Within MS-PBEl, CsMgSbBr<sub>6</sub> in #149 is found to have a formation energy of -1.24 eV per atom.
Within hybrid DFT (HSE06), Nb<sub>2</sub>Mo<sub>2</sub>VCr<sub>3</sub>C<sub>4</sub> in #107 is found to have a formation energy of -0.01 eV per atom.
Within hybrid DFT (HSE06), Rb<sub>2</sub>ZrI<sub>6</sub> in #225 is found to have a formation energy of -1.44 eV per atom.
Cu<sub>2</sub>As in #129 was studied in rMS-RPBEl (remark: doubtful: it includes the strain energy of another functional's geometry), where its formation energy equals -0.01 eV per atom.
Ba<sub>3</sub>Be<sub>2</sub>As<sub>4</sub> in #12 was studied in DFT (r2SCAN), where its formation energy equals -0.95 eV per atom.
Within hybrid DFT (HSE06), Mg<sub>2</sub>Zn<sub>2</sub>S<sub>3</sub>Te in #38 is found to have a formation energy of -1.10 eV per atom.
Mg<sub>4</sub>AsPN<sub>6</sub> in #8 was studied in hybrid DFT (HSE06) (remark: doubtful: it includes the strain energy of another functional's geometry), where its formation energy equals -0.78 eV per atom.
Within DFT (LDA), tetragonal LaVO<sub>4</sub> in #141 is found to have a formation energy of -3.34 eV per atom.
Within hybrid DFT (HSE06), Ba<sub>2</sub>Al<sub>7</sub>Sn in #115 is found to have a formation energy of -0.29 eV per atom.
Within PET-OMat-S (machine-learned potential), Co<sub>4</sub>Pt in #71 is found to have a formation energy of -0.03 eV per atom.
Zn<sub>2</sub>ScAl<sub>3</sub>O<sub>8</sub> in #166 was studied in hybrid DFT (HSE06), where its formation energy equals -2.81 eV per atom.
Within WC, MgAuZn2Se4 in I-42m is found to have a formation energy of -0.53 eV per atom.
Within DFT (r2SCAN), LiAg<sub>3</sub>TiS<sub>4</sub> in #215 is found to have a formation energy of -0.81 eV per atom.
HgZn<sub>4</sub>S<sub>2</sub>Se<sub>3</sub> in #160 was studied in MACE-MPA-0 (machine-learned potential), where its formation energy equals -0.62 eV per atom.
Sr<sub>3</sub>BaO<sub>4</sub> in #221 was studied in DFT (r2SCAN), where its formation energy equals -2.88 eV per atom.
Within vdW-DF2, HfTiGe in #139 (remark: doubtful: it includes the strain energy of another functional's geometry) is found to have a formation energy of -0.43 eV per atom.
MgHgO<sub>2</sub> in #15 was studied in DFT (r2SCAN), where its formation energy equals -1.66 eV per atom.
Cs<sub>2</sub>RbBr<sub>3</sub>F<sub>6</sub> in #12 was studied in hybrid DFT (HSE06), where its formation energy equals -1.82 eV per atom.
Within DFT (LDA), V3Si2 in P4/mbm is found to have a formation energy of -0.53 eV per atom.
Within hybrid DFT (HSE06), YSc<sub>2</sub>GaN<sub>4</sub> in #6 is found to have a formation energy of -1.42 eV per atom.
Sr<sub>2</sub>ScTaO<sub>6</sub> in #148 was studied in N12 (remark: doubtful: it includes the strain energy of another functional's geometry), where its formation energy equals -3.14 eV per atom.
cubic Cs₂NaAsCl₆ in Fm3̄m was studied in r2SCAN+D3(BJ) (remark: doubtful: it includes the strain energy of another functional's geometry), where its formation energy equals -1.76 eV per atom.
A15 Nb<sub>3</sub>Ir was studied in r2SCAN+SOC, where its formation energy equals -0.50 eV per atom.
TiZr3O8 in I-42m was studied in r2SCAN+rVV10, where its formation energy equals -3.69 eV per atom.
ZrTi<sub>2</sub>VN<sub>4</sub> in #160 was studied in PET-OMAD-S (machine-learned potential), where its formation energy equals -1.73 eV per atom.
Within DFT (r2SCAN), Zr<sub>2</sub>PdNiCu<sub>2</sub>In<sub>2</sub> in #115 is found to have a formation energy of -0.46 eV per atom.
Within rVV10, V<sub>2</sub>MoS<sub>5</sub>Te in #156 is found to have a formation energy of -0.84 eV per atom.
Within MS0, YWN3 in P21/m is found to have a formation energy of -1.02 eV per atom.
Within DFT-PBEsol, Ag<sub>5</sub>Se in #189 is found to have a formation energy of 0.02 eV per atom.
Within hybrid DFT (HSE06), Y2Mn2CoCuGe4 in C222 is found to have a formation energy of -0.57 eV per atom.
MgTaCu<sub>2</sub> in #225 was studied in DFT (r2SCAN), where its formation energy equals 0.13 eV per atom.
Within DFT (r2SCAN), K<sub>2</sub>AuH<sub>5</sub> in #107 is found to have a formation energy of -0.22 eV per atom.